DFT results

tetragonal GaPd14Mn (No. 123), neutral Pd monovacancy (site 5 of 5), supercell size: 32 atoms, reference: pure elements | r2SCAN | energy of formation 1.26 eV
tetragonal Pd2Ta3 (No. 139), neutral Ta monovacancy (next to 2 Pd and 12 Ta), Pd-rich limit, 25-atom supercell | PBEsol | energy of formation 2.78 eV
monoclinic Ga2InP3 (No. 5), neutral Ga monovacancy (site 1 of 2), supercell size: 36 atoms, reference: pure elements | PBEsol | energy of formation 4.31 eV
AsP, neutral As monovacancy in a sheet, P-rich limit, 32-atom supercell | r²SCAN+SOC (remark: doubtful: it includes the strain energy of another functional's geometry) | energy of formation 3.11 eV
monoclinic ordered PbS0.5Se0.25Te0.25 (No. 5), neutral Pb self-interstitial, supercell size: 32 atoms, reference: pure elements | AM05 (remark: doubtful: it includes the strain energy of another functional's geometry) | energy of formation 1.80 eV
Zr3TiWSi3 (P-6c2), neutral Ti-on-W antisite, 32-atom cell, from the pure elements | HSE06 (remark: doubtful: it includes the strain energy of another functional's geometry) | energy of formation -1.25 eV
orthorhombic ordered Sn0.125Ge0.875Se0.875Te0.125 (No. 25), neutral Se monovacancy (site 4 of 5), supercell size: 32 atoms, reference: pure elements | r2SCAN (remark: doubtful: the cells may differ in a second way, such as a distortion that only some of them made, so their differences needn't come from the stated change) | energy of formation 1.62 eV
tetragonal Bi2AuY (No. 123), neutral Au-on-Y antisite defect, supercell size: 32 atoms, reference: pure elements | HSE06 (remark: doubtful: it includes the strain energy of another functional's geometry) | energy of formation 2.94 eV
In4Ga4P3As5 (Pm), neutral As-on-In antisite (site 4 of 4), 32-atom cell, from the pure elements | r²SCAN+D3(BJ)-ATM+SOC (remark: doubtful: it includes the strain energy of another functional's geometry) | energy of formation 1.83 eV
La2Y3LuO9 (P3m1), neutral La vacancy (site 1 of 2), 45-atom cell, from the pure elements | HSE06 (remark: doubtful: it includes the strain energy of another functional's geometry) | energy of formation 14.67 eV
monoclinic Cd6SSe4Te (No. 8), neutral Cd monovacancy (site 5 of 6), supercell size: 36 atoms, reference: pure elements | r²SCAN-L (remark: doubtful: it includes the strain energy of another functional's geometry) | energy of formation 3.25 eV
tetragonal AgRhMg5 (No. 123), neutral Rh monovacancy, supercell size: 28 atoms, reference: pure elements | mBEEF (remark: doubtful: it includes the strain energy of another functional's geometry) | energy of formation 2.24 eV